Calculated properties

Mo(CH3C(CH2)(CH3)N)((CH3)3CN)(N(CH3)2)2 adsorbed on Si-terminated Mo5Si3(110) by r2SCAN+rVV10//rev-vdW-DF2 (remark: the same calculation in rev-vdW-DF2 missed its lab check) => formation energy taking Mo(s), CH4(g), NH3(g) and H2(g) as the reference states 9.54 eV
interstitially incorporated H close to where the HfO2/SiO2 stack meets a strained Si0.75Ge0.25(001) layer pseudomorphic to Si, 1.4 Å into the amorphous SiO2 from interface 4, the lower (001) face of Si0.75Ge0.25 against SiO2, bonded to 1 Si at charge +1, bonded to 1 Si at charge -1, Fermi level at the VBM of Si0.75Ge0.25, against H2 molecules by HSE06 (remark: one site in one model; its rebonding leaves an atom further out short of a bond; not checked against measurements) => defect formation energy in charge state +1 0.89 eV, defect formation energy in charge state 0 1.08 eV, defect formation energy in charge state -1 1.78 eV
Zr(CH3CH(CH2)CH3)Cl3 adsorbed on Al-terminated D023-ZrAl3(110) by RPBE//rev-vdW-DF2 (remark: the same calculation in rev-vdW-DF2 missed its lab check) => formation energy taking Zr(s), CH4(g), HCl(g) and H2(g) as the reference states -1.72 eV
CCHCHCHC adsorbed on Al/Co-terminated CoAl(110) precovered with 13.2 Al per nm², 0.91 nm² cell by RPBE//rev-vdW-DF2 (remark: the same calculation in rev-vdW-DF2 missed its lab check on clean surfaces) => formation energy ΔEf with respect to gaseous CH4 and H2 7.30 eV, E_ads − E_ads(clean surface), positive if weaker 1.24 eV
nitrogen substituting for oxygen in amorphous indium gallium oxide with In:Ga = 1:5, for EF at the conduction band minimum and ½N2 and ½O2 reservoirs, at the oxygen site formerly bound to gallium at 1.84, 1.91 and 1.95 Å by r²SCAN (remark: a learned potential made the glass; not checked against measurements, and a related check on crystals missed; one site in one model) => formation energy in charge state +1 5.77 eV, formation energy in charge state -1 3.39 eV
atomic oxygen adsorbed on the Si-terminated (112) surface of tetragonal WSi2 with 16.9 preadsorbed silicon atoms per nm², surface cell area 1.24 nm² by RPBE//rev-vdW-DF2 (remark: the same calculation in rev-vdW-DF2 missed its lab check on clean surfaces; the surface itself rearranges; the layer rearranges into a lower form than its reference; the layer has a lower arrangement that the search missed) => formation energy ΔEf with respect to gaseous H2O and H2 -1.29 eV
SiCl on Co/Si-terminated CoSi(100) with 13.7 preadsorbed Si atoms per nm², surface cell area 1.17 nm² by RPBE//rev-vdW-DF2 (remark: the same calculation in rev-vdW-DF2 missed its lab check on clean surfaces; the surface itself rearranges) => ΔEf (vs. SiH4(g), HCl(g), H2(g)) -1.03 eV, E_ads − E_ads(clean surface), positive if weaker -0.20 eV
CH3C(CH)O adsorbed on the Co/Si-terminated CoSi2(110) surface by r2SCAN+rVV10//rev-vdW-DF2 (remark: the same calculation in rev-vdW-DF2 missed its lab check) => ΔEf (vs. CH4(g), H2O(g), H2(g)) 2.23 eV
O vacancy near the interface of ZrO2/SiO2 on the Si(001) substrate, 0.8 Å into the amorphous SiO2 from interface 3, the second interface of SiO2 with ZrO2, at a site bonded to 1 Si + 2 Zr, Fermi level at the VBM of Si, against O2 molecules by r²SCAN (remark: one site in one model; a nearby site is lower; a lower state of another sort isn't counted; not checked against measurements) => defect formation energy in charge state 0 6.18 eV
cyclo[C(O)CCCHCHCH] surface species on iridium (100) by rev-vdW-DF2 (remark: this method missed its lab check) => ΔEf (vs. H2O(g), CH4(g), H2(g)) 6.23 eV
N_O defect near the interface between amorphous HfO2 and the amorphous In3GaZn2O8 beneath it, 2.6 Å into the amorphous In3GaZn2O8 from interface 1, at a site bonded to 3 In + 1 Zn, Fermi level at the VBM of amorphous In3GaZn2O8, against N2 molecules and O2 molecules by HSE06 (remark: one site in one model; includes a wider rearrangement of the stack; not converged with the cell's size; its depth differs with its charge; not checked against measurements) => defect formation energy in charge state +5 -4.33 eV, defect formation energy in charge state +4 -2.59 eV, defect formation energy in charge state +3 -0.51 eV
Mo replacing Al near the interface of amorphous Al2O3 on a single MoS2 layer, 2.0 Å into the amorphous Al2O3 from interface 1, at a site bonded to 4 O, Fermi level at the VBM of monolayer MoS2, against bcc Mo and fcc Al by HSE06+D3(BJ) (remark: one site in one model; includes a wider rearrangement of the stack; the defect moves or rebonds away from this site; a hybrid's energy for a metal is a doubtful reference; not checked against measurements) => defect formation energy in charge state +2 0.66 eV
O vacancy near the interface of Hf0.5Zr0.5O2/SiO2 on the Si(001) substrate, 4.6 Å into the amorphous Hf0.5Zr0.5O2 from interface 2, the first interface of SiO2 with Hf0.5Zr0.5O2, at a site bonded to 2 Hf + 1 Zr, Fermi level at the VBM of Si, against O2 molecules by r²SCAN (remark: one site in one model; not converged with the cell's size; a lower structure may be missing; not checked against measurements) => defect formation energy in charge state +2 4.32 eV
SiH2I adsorbed on Ru/Si-terminated CsCl-type RuSi(110) precovered with 2.1 tmm per nm², 0.97 nm² cell, tmm: trimethylenemethane by rev-vdW-DF2 (remark: this method missed its lab check on clean surfaces) => ΔEf (vs. SiH4(g), HI(g), H2(g)) -2.48 eV, E_ads − E_ads(clean surface), positive if weaker -0.17 eV
CHC on the Mo/Si-terminated (110) surface of tetragonal MoSi2 by optB88-vdW//rev-vdW-DF2 (remark: the same calculation in rev-vdW-DF2 missed its lab check) => formation energy ΔEf with respect to gaseous CH4 and H2 2.74 eV
interstitial H near the interface of amorphous Al2O3 on bixbyite In2O3(001), 2.6 Å into the bixbyite In2O3 from interface 2, bonded to 1 O at charge +1, bonded to 1 Al + 1 In at charge -1, Fermi level at the VBM of bixbyite In2O3, against H2 molecules by HISS (remark: one site in one model; not converged with the cell's size; its depth differs with its charge; not checked against measurements) => defect formation energy in charge state -1 4.65 eV
interstitial F in amorphous In-Ga-Zn oxide (In:Ga:Zn = 1:1:4), at a site where it rests at charge -1 as a fluoride ion, with F bonded to Zn at 2.10 Å, Zn at 2.19 Å, Zn at 2.24 Å, In at 2.49 Å, Fermi level at the conduction band minimum, against ½F2 by HSE06 (relaxed in HSE06) (remark: a learned potential made the glass; not checked against measurements; one site in one model; may include the glass's own relaxation; includes a lasting rearrangement of the glass) => formation energy in charge state -1 -3.47 eV
N-on-O substitution close to the Al2O3/Al0.25Ga0.75N(0001) heterointerface, 1.7 Å into the amorphous Al2O3 from interface 2, the N face, (000-1), of Al0.25Ga0.75N against Al2O3, at a site bonded to 3 Al, Fermi level at the VBM of Al0.25Ga0.75N, against N2 molecules and O2 molecules by HISS (remark: one site in one model; not checked against measurements) => defect formation energy in charge state +1 4.46 eV, defect formation energy in charge state 0 5.23 eV
CH3CHOH adsorbed on Mo(110) with a precoverage of 3.6 PF3 nm⁻², surface cell area 1.12 nm² by rev-vdW-DF2 (remark: this method missed its lab check on clean surfaces) => ΔEf (vs. CH4(g), H2O(g), H2(g)) 0.74 eV, E_ads − E_ads(clean surface), positive if weaker -0.24 eV
interstitial H near the interface of SiO2 on relaxed Si0.75Ge0.25(001), 0.2 Å into the Si0.75Ge0.25 from interface 1, bonded to 2 Si at charge +1, bonded to 1 Si at charge -1, Fermi level at the VBM of Si0.75Ge0.25, against H2 molecules by HISS (remark: one site in one model; its depth differs with its charge; not checked against measurements) => defect formation energy in charge state -1 2.26 eV
Zn_Hf defect near the interface between amorphous HfO2 and the amorphous InGa3Zn2O8 beneath it, site 2.5 Å deep on the a-HfO2 side of interface 2, coordinated by 6 O, EF = E_VBM(a-InGa3Zn2O8), μ_Zn and μ_Hf from bulk hcp Zn and hcp Hf by HISS (remark: one site in one model; a hybrid's energy for a metal is a doubtful reference; not checked against measurements) => defect formation energy in charge state -2 12.88 eV
Cu(CH3N(CH2)CH2CH(CH3)O)(dmap) adsorbed on Al/Cu-terminated θ-CuAl2(101), dmap: 1-dimethylamino-2-propoxide by r2SCAN+rVV10//rev-vdW-DF2 (remark: the same calculation in rev-vdW-DF2 missed its lab check; the surface itself rearranges; some starts fell apart, so it may be short-lived) => reaction energy of formation from solid copper and the gases CH4, NH3, H2O and H2 7.70 eV
C at an interstitial site near the interface between (11-20)-oriented 4H-SiC and its SiO2 overlayer, 0.7 Å into the 4H-SiC from interface 2, bonded to 1 C + 3 Si at charge +2, bonded to 1 C + 3 Si at charge -2, Fermi level at the VBM of 4H-SiC, against graphite by r²SCAN (remark: one site in one model; includes a wider rearrangement of the stack; the defect moves or rebonds away from this site; not converged with the cell's size; not checked against measurements) => defect formation energy in charge state -1 3.77 eV, defect formation energy in charge state -2 5.45 eV
N_O defect near the interface between amorphous HfO2 and the amorphous SiO2 beneath it, 1.3 Å into the amorphous HfO2 from interface 1, at a site bonded to 3 Hf, Fermi level at the VBM of amorphous HfO2, against N2 molecules and O2 molecules by r²SCAN (remark: one site in one model; includes a wider rearrangement of the stack; an unsure charge correction; not checked against measurements) => defect formation energy in charge state +3 1.93 eV